Computed values

Calculations on trigonal WNb6C2N5 [P3m1] (+1.5% biaxial strain in the (0001) plane, other dimensions held) with PW91 yield a density of states within about 0.4 eV of the Fermi level of 0.307 states/eV per atom.
With GGA-PBEsol, we obtain for CrTaNbC3 [Amm2] (no spin) a density of states within about 0.4 eV of the Fermi level of 0.683 states/eV per atom and an energy relative to the ferromagnetic start of 168.4 meV per Cr atom.
With optB88-vdW, we obtain for hexagonal WTa2Hf3N6 [P-6] a density of states within about 0.4 eV of the Fermi level of 0.225 states/eV per atom.
With TPSS, we obtain for orthorhombic ordered Ta0.125Nb0.875N [Pmm2] a density of states within about 0.4 eV of the Fermi level of 0.191 states/eV per atom.
With GGA-PBEsol, we obtain for trigonal Nb2MoHf3N6 [P-3m1] a density of states within about 0.4 eV of the Fermi level of 0.395 states/eV per atom.
Calculations on cubic FeSe2 [Pa-3] with GGA-PBEsol (remark: doubtful) yield a density of states within about 0.4 eV of the Fermi level of 0.181 states/eV per atom.
With GGA-PBEsol, we obtain for hexagonal Ru2Ti2AsP [P-6] a density of states within about 0.4 eV of the Fermi level of 0.686 states/eV per atom.
Calculations on stage-1 RbC8 (+1.2% uniaxial strain along [010]) with revPBE+D3(BJ) (remark: doubtful) yield a density of states within about 0.4 eV of the Fermi level of 0.185 states/eV per atom.
With r²SCAN, we obtain for monoclinic Ti2WNbO8 [Pm] a density of states within about 0.4 eV of the Fermi level of 0.407 states/eV per atom.
Calculations on orthorhombic Cu5Ir5YNa [Cmm2] (on the lattice of NaYIr5Au5) with GGA-PBE yield a density of states within about 0.4 eV of the Fermi level of 0.768 states/eV per atom.
With PBE+D3, we obtain for monoclinic Al4Ga4N7As [Pm] a density of states within about 0.4 eV of the Fermi level of 0.053 states/eV per atom.
With RPBE, we obtain for CGeSi [P3m1] a density of states within about 0.4 eV of the Fermi level of 0.153 states/eV per atom.